DFT results

| Formula | Space group | System | Functional | Remark | Result |
|---|---|---|---|---|---|
| non-crystalline In-Zn oxide of metal composition In:Zn = 2:1 | - | 11 O atoms (those within 4 Å of the defect) at an O vacancy (charge +2; the missing O was bonded to 4 In and 1 Zn; nearest metals In at 2.3 Å, In at 2.3 Å, Zn at 2.4 Å, In at 2.4 Å and In at 2.5 Å) | r2SCAN meta-GGA | not checked against measurements; a learned potential made the glass; without the cell's charged background, about 0.2 eV higher per unit of positive charge | mean initial-state O 1s binding-energy shift (relative to the same atoms without the defect) 0.34 eV |
| ZrO₂ (amorphous) | - | reaction Zr-O + CH3OH → Zr-OCH3 + H-O of one molecule with one Zr-O bond, for cleavage of one 2.02 Å bond selected for a low transition-state energy, where the attacked Zr has 6 O neighbors and the departing O has 3 Zr neighbors, with angles of 130° and 132° to the bond at that O | r2SCAN+rVV10 | a learned potential made the glass; other bonds change too; the attacked bond doesn't fully break | zero-point correction to the transition-state energy (relative to the free gas and the empty glass) 0.01 eV; zero-point correction to the reaction energy (from the free gas and the empty glass) 0.11 eV |
| (111) face of bare palladium | - | ordered monolayer of the phosphonic acid C8H19O3P (R-PO(OH)2 → RPO3H* + ½ H2, R = octyl) | rev-vdW-DF2 | not checked against measurements; r2SCAN+rVV10's magnetism here may be an artefact; a small difference, which magnifies errors; at one density or more, without spin, though the layer may be magnetic | reaction energy per added molecule (on going from 3.81 to 4.36 per nm², negative if favourable) -1.0 eV |
| polar orthorhombic (Pca21) Hf₀.₅Zr₀.₅O₂ with Ba on 3.12% of the cation sites and compensating vacancies on 1.56% of the O sites | - | -1% biaxial strain relative to the polar phase's (111) plane, lowest-energy orientation for this phase, one Zr₁₆Hf₁₅BaO₆₃ SQS cell | DFT-LDA | not checked against measurements | theoretical band gap (counting any defect levels) 3.8 eV |
| hydroxylated α-cristobalite SiO₂(101) (single silanols, 4.9 OH/nm²) | - | reaction O-Zr(NEtMe)3* + H2S → O-Zr(NEtMe)2(SH)* + HNEtMe (co-reactant's ligand exchange; following O-H* + Zr(NEtMe)4 → O-Zr(NEtMe)3* + HNEtMe; the grafted Zr is bonded to one O and one OH of the surface), slab area 1.63 nm² per cell | transition-state theory on HSE06-D3(BJ)//r2SCAN+rVV10 | r2SCAN+rVV10 missed its lab check on barriers | log10 of the rate constant of crossing the barrier in s⁻¹ (from an intermediate, 100 °C) 3.1; log10 of the rate constant of crossing the barrier in s⁻¹ (from an intermediate, 200 °C) 4.7; log10 of the rate constant of crossing the barrier in s⁻¹ (from an intermediate, 300 °C) 5.6; log10 of the rate constant of crossing the barrier in s⁻¹ (from an intermediate, 400 °C) 6.3 |
| Nb2N | P-31m | Cr migration by the interstitial mechanism | RPBE on r2SCAN geometries | not checked against measurements | migration barrier (within the (001) plane) 0.82 eV; migration barrier (in all three dimensions) 0.97 eV; solution energy at the highest saddle (against bulk Cr) 6.02 eV; energy of the true interstitial above the lowest form, where it takes a host atom's site 0.08 eV; migration barrier as a true interstitial, never resting on a host atom's site 0.74 eV |
| t-phase HfO₂ (space group P42/nmc) with 6.25 cation% Sr and 12.5 cation% Ta | - | unstressed, disorder represented by a single Hf₂₆Ta₄Sr₂O₆₄ quasirandom cell | HSE06 hybrid DFT | not checked against measurements; the tetragonal cell is distorted, and is tetragonal only on average | mean optical permittivity 4.50 |
| bare Ge(100), with buckled dimers (p(2×2)) | - | C atom (bonded to H, 2 C and Mg; C-C 1.37 to 1.45 Å, C-Mg 2.52 Å; one of 2 alike) of intact adsorbed MgCp2, coverage 0.78 per nm² | r2SCAN+rVV10 | partly dissociated, with a bond stretched by over 18% | bond length C-H 1.08 Å; height above the adsorbate-free surface's top heavy atom 3.1 Å |
| fluorinated (001) surface of monoclinic HfO₂ with a bridging F coverage of 7.6 nm⁻² | - | F atom (bonded to N; one of 3 alike) of intact adsorbed NF3, adsorbed at an areal density of 0.95/nm² | HSE06 ΔSCF on r2SCAN+rVV10 geometries | its lab check passed, but had no case like this; one of several forms of this termination; the surface is metastable, as it has a lower form; at best metastable, as a reacted form is lower; less sure, as electrons probably drifted into a level that the hole pulls down | core-level F 1s binding energy (from the vacuum level of the adsorbate-free surface, calibrated to one measured line) 694.45 eV |
| amorphous Ga-Zn oxide (Ga:Zn = 2:1) | - | O atom (bonded to 3 Ga at 1.88 to 1.94 Å), defect-free, quenched sample 6 | HSE06 on r2SCAN geometries | such values missed their lab check; a learned potential made the glass | quadrupole coupling C_Q of ¹⁷O 6.19 MHz |
| amorphous In-Zn oxide (In:Zn = 5:1) | - | O atom (bonded to 4 In at 2.20 to 2.25 Å), defect-free, quenched sample 3 | r2SCAN meta-GGA | such values missed their lab check; a learned potential made the glass | quadrupole coupling C_Q of ¹⁷O -2.46 MHz; field-gradient asymmetry η 0.77 |
| elementary step N₂O* → N₂* + O* on O-covered Ir(111) with 9.7 preadsorbed O atoms per nm² | - | cell cross-section 1.03 nm^2 | harmonic transition-state theory on RPBE//rev-vdW-DF2 | the layer rearranges into a higher form than its reference, and a lower one may exist; the search may have missed a lower arrangement of the layer | log10 of the backward rate constant in s⁻¹ (300 °C, per site at unit coverages) -7.9; log10 of the reaction probability per collision from the gas (300 °C, if the layer doesn't block it) -16.5 |